Simulation summary

With Boltzmann equation in PET-OMat, on a structure that the potential relaxed and DFT didn't, we obtain for CrVO4-III (temperature: 300) an average phonon linewidth-to-frequency ratio at room temperature from the Boltzmann transport equation with a machine-learned interatomic potential of 0.70 %, a proportion of lattice thermal conductivity due to interband phonon tunnelling at room temperature (Boltzmann transport, machine-learned interatomic potential) of 1.00 %, a proportion of heat-carrying phonon scattering due to 4-phonon interactions at room temperature (Peierls-Boltzmann equation, machine-learning force field) of 4.0 % and a MLIP-BTE mean free path Λ_50 at 50% thermal conductivity accumulation at room temperature of 59.5 nm.
With Boltzmann equation in PET-MAD, on a structure that the potential relaxed and DFT didn't, we obtain for TlIn5S6 (space group P21/m, monoclinic) (temperature: 300) an average phonon linewidth-to-frequency ratio at room temperature from the Boltzmann transport equation with a machine-learned interatomic potential of 12.40 %.
With Boltzmann equation in PET-OMat, on a structure that the potential relaxed and DFT didn't, we obtain for Ac6NpO12 (space group R-3, rhombohedral) (temperature: 300, grain: 50) an average phonon linewidth-to-frequency ratio at room temperature from the Boltzmann transport equation with a machine-learned interatomic potential of 2.46 %, a proportion of lattice thermal conductivity due to interband phonon tunnelling at room temperature (Boltzmann transport, machine-learned interatomic potential) of 10.55 %, a proportion of heat-carrying phonon scattering due to 4-phonon interactions at room temperature (Peierls-Boltzmann equation, machine-learning force field) of 5.6 % and a MLIP-BTE mean free path Λ_50 at 50% thermal conductivity accumulation at room temperature of 39.1 nm.
With Boltzmann equation in PET-OMat, on a structure that the potential relaxed and DFT didn't, we obtain for CuNiMnO4 (space group Imma, orthorhombic) (temperature: 300) an average phonon linewidth-to-frequency ratio at room temperature from the Boltzmann transport equation with a machine-learned interatomic potential of 2.06 %, a proportion of lattice thermal conductivity due to interband phonon tunnelling at room temperature (Boltzmann transport, machine-learned interatomic potential) of 6.54 %, a proportion of heat-carrying phonon scattering due to 4-phonon interactions at room temperature (Peierls-Boltzmann equation, machine-learning force field) of 8.0 % and a MLIP-BTE mean free path Λ_50 at 50% thermal conductivity accumulation at room temperature of 25.5 nm.
With Boltzmann equation in PET-MAD, on a structure that the potential relaxed and DFT didn't, we obtain for Ag3HfTe4 (space group P-43m, cubic) (temperature: 300) an average phonon linewidth-to-frequency ratio at room temperature from the Boltzmann transport equation with a machine-learned interatomic potential of 10.58 %.
Calculations on 9R perovskite BaSiO3 (temperature: 300) with Boltzmann equation in PET-MAD, on a structure that the potential relaxed and DFT didn't yield an average phonon linewidth-to-frequency ratio at room temperature from the Boltzmann transport equation with a machine-learned interatomic potential of 9.45 %.
With Boltzmann equation in PET-MAD, on a structure that the potential relaxed and DFT didn't, we obtain for Sc3AsTe3 (space group I4132) (temperature: 300) an average phonon linewidth-to-frequency ratio at room temperature from the Boltzmann transport equation with a machine-learned interatomic potential of 1.26 %, a proportion of heat-carrying phonon scattering due to 4-phonon interactions at room temperature (Peierls-Boltzmann equation, machine-learning force field) of 5.2 % and a MLIP-BTE mean free path Λ_50 at 50% thermal conductivity accumulation at room temperature of 27.9 nm.
With Boltzmann equation in PET-OMat, on a structure that the potential relaxed and DFT didn't, we obtain for In2VO5 (space group Pna21, orthorhombic) (temperature: 300, grain: 50) an average phonon linewidth-to-frequency ratio at room temperature from the Boltzmann transport equation with a machine-learned interatomic potential of 3.23 %, a proportion of lattice thermal conductivity due to interband phonon tunnelling at room temperature (Boltzmann transport, machine-learned interatomic potential) of 14.96 %, a proportion of heat-carrying phonon scattering due to 4-phonon interactions at room temperature (Peierls-Boltzmann equation, machine-learning force field) of 5.1 % and a MLIP-BTE mean free path Λ_50 at 50% thermal conductivity accumulation at room temperature of 27.7 nm.
With Boltzmann equation in PET-OMat, on a structure that the potential relaxed and DFT didn't, we obtain for FeHfCl6 (space group P-31c, trigonal) (temperature: 300) an average phonon linewidth-to-frequency ratio at room temperature from the Boltzmann transport equation with a machine-learned interatomic potential of 7.20 %, a proportion of lattice thermal conductivity due to interband phonon tunnelling at room temperature (Boltzmann transport, machine-learned interatomic potential) of 11.00 %, a proportion of heat-carrying phonon scattering due to 4-phonon interactions at room temperature (Peierls-Boltzmann equation, machine-learning force field) of 9.0 % and a MLIP-BTE mean free path Λ_50 at 50% thermal conductivity accumulation at room temperature of 17.0 nm.
With Boltzmann equation in PET-OMat, on a structure that the potential relaxed and DFT didn't, we obtain for CaTiF6 (space group R-3, rhombohedral) (temperature: 300) an average phonon linewidth-to-frequency ratio at room temperature from the Boltzmann transport equation with a machine-learned interatomic potential of 11.32 %.
With Boltzmann equation in PET-OMat, on a structure that the potential relaxed and DFT didn't, we obtain for Ca2Mn3O8 (space group C2/m, monoclinic) (temperature: 300) an average phonon linewidth-to-frequency ratio at room temperature from the Boltzmann transport equation with a machine-learned interatomic potential of 0.90 %, a proportion of lattice thermal conductivity due to interband phonon tunnelling at room temperature (Boltzmann transport, machine-learned interatomic potential) of 2.00 %, a proportion of heat-carrying phonon scattering due to 4-phonon interactions at room temperature (Peierls-Boltzmann equation, machine-learning force field) of 3.0 % and a MLIP-BTE mean free path Λ_50 at 50% thermal conductivity accumulation at room temperature of 46.7 nm.
Calculations on CaCo2F6 (space group P-31m, trigonal) (temperature: 300) with Boltzmann equation in PET-OMat, on a structure that the potential relaxed and DFT didn't yield an average phonon linewidth-to-frequency ratio at room temperature from the Boltzmann transport equation with a machine-learned interatomic potential of 2.50 %, a proportion of lattice thermal conductivity due to interband phonon tunnelling at room temperature (Boltzmann transport, machine-learned interatomic potential) of 8.65 %, a proportion of heat-carrying phonon scattering due to 4-phonon interactions at room temperature (Peierls-Boltzmann equation, machine-learning force field) of 7.8 % and a MLIP-BTE mean free path Λ_50 at 50% thermal conductivity accumulation at room temperature of 16.4 nm.